First-principles data

Task: estimate the GAM result for the (101̄0) surface plane of trigonal AlGa₂As₃ [No. 157] (d_slab = 12.0 Å).
Answer: electron affinity 3.66 eV

Q: What does HSEsol give for the (112̄0) surface plane of rhombohedral AlGa₂B₂As₅ [No. 160] (d_slab = 3.7 Å)?
A: The electron affinity is 3.83 eV.

Task: estimate the HLE17 result for a sheet of C3NH5Br [P-1] (2 layers).
Answer: electron affinity 4.20 eV

Task: estimate the r²SCAN result for the (100) surface plane of monoclinic K₅H₃F₂ [No. 12] (d_slab = 11.1 Å).
Answer: electron affinity 0.57 eV

Q: What does PBEsol give for the (112̄0) surface plane of rhombohedral AuSr₂N [No. 166] (d_slab = 3.8 Å)?
A: The electron affinity is 1.98 eV.

Task: estimate the r²SCAN result for the (001) surface plane of orthorhombic CuNaF₃ [No. 62] (d_slab = 5.4 Å).
Answer: electron affinity 5.16 eV

Task: estimate the r²SCAN result for the (112̄0) surface plane of rhombohedral Sr₂SbBr [No. 166] (d_slab = 11.9 Å).
Answer: electron affinity 2.72 eV

Task: estimate the r²SCAN+D3(BJ)-ATM result for a two-dimensional (2D) nanosheet of monoclinic Sn₄GeS₄Se₆ [No. 8] (2 layers thick).
Answer: electron affinity 5.48 eV

Task: estimate the HSE06 result for the (112̄0) surface plane of trigonal ordered AlP₀.₇₅As₀.₂₅ [No. 156] (d_slab = 5.8 Å).
Answer: electron affinity 4.22 eV

Task: estimate the r²SCAN+rVV10 result for the (100) surface plane of tetragonal AgLi₂AsS₄ [No. 121] (d_slab = 8.3 Å).
Answer: electron affinity 4.77 eV

Task: estimate the PBEsol result for the (11-20) surface of NiGeO3 [R-3] (4.9 Å film).
Answer: electron affinity 5.96 eV

Task: estimate the r²SCAN+D3(BJ)-ATM result for the (010) surface plane of monoclinic Bi₂ScS₄Cl [No. 12] (d_slab = 3.9 Å).
Answer: electron affinity 4.16 eV